DFT results

La dopant on the Hf site at the 180° (010) domain wall in orthorhombic Pca2_1 HfO2, with the tetragonal pattern kept and the polar layers in register, at -1% biaxial strain across the polar axis, charge -1, defect at (0, 0, 0) of the non-polar parent's cell, one defect per 53 Å² of wall; HSE06 on r2SCAN+rVV10 geometries (remark: not checked against measurements; uncorrected for its images' field, which can attract the wall); size of its energy difference between the two domains 0.001 eV
Y on the Zr sublattice paired with a missing O atom at the 180° ferroelectric domain wall on (100) in polar orthorhombic (Pca2₁) ZrO2, with the tetragonal pattern reversed and the polar layers in register, charge +1, defect at (0, 0, 0) and (0.25, -0.25, -0.25) of the non-polar parent's cell, 3-fold O site, one defect per 51 Å² of wall; PBEsol on r2SCAN+rVV10 geometries (remark: not checked against measurements; uncorrected for its images' field, which can attract the wall); size of its energy difference between the two domains 0.096 eV
Y on the Hf sublattice paired with a missing O atom at the 180° ferroelectric domain wall on (010) in polar orthorhombic (Pca2₁) HfO2, tetragonal distortion in phase across the boundary, polar layers not offset, net charge +1, pair at nonpolar parent coordinates (0, 0, 0) and (-0.25, -0.25, -0.25), O site of coordination number 3, 53 Å² of boundary per pair; HSE06 on r2SCAN+rVV10 geometries (remark: not checked against measurements; uncorrected for its images' field, which can attract the wall; the defect changes its form as the wall passes); size of its energy difference between the two domains 0.067 eV